First-principles data

| Crystal | Space group | Case | Method | Remark | Result |
|---|---|---|---|---|---|
| SnBi4Te7 | #164 | +1.5% (0001) biaxial strain | r2SCAN+rVV10 | - | calculated lowest direct bandgap 0.431 eV |
| ScBa2Cu3O7 | #47 | P = 2 GPa | GGA-PBEsol | - | volume per atom 12.3 A^3/atom |
| aluminum chloride (AlCl3) | #12 | -2.4% (001) biaxial strain | DFT-LDA | - | m_h* (harmonic average over directions) 1.476 m_0 |
| WMoN2 | P-3m1 | +0.5% uniaxial strain along [0001] | GGA-PBE | - | volume per atom 10.2 A^3/atom |
| boron nitride (BN) | - | 2D form, +0.8% in-plane biaxial strain | PET-OMat-S+D3(BJ) (machine-learned potential) | - | strain-induced change in total energy 3.752 meV/atom; mean normal membrane stress (tension positive) 2.697 N/m |
| Ta2NbCo9 | R3m | - | WC | doubtful: it includes the strain energy of another functional's geometry | formation enthalpy -0.25 eV atom⁻¹ |
| HfMn2 | #194 | -2% (11-20) biaxial strain | DFT-LDA | - | density of states within about 0.4 eV of the Fermi energy 1.277 states/eV per atom; strain-induced change in total energy 8.331 meV/atom; average of the two in-plane principal stresses (tension taken as positive) -5.096 GPa |
| Be2HgZn3S6 | P3m1 | - | r2SCAN meta-GGA | - | calculated bandgap 1.35 eV |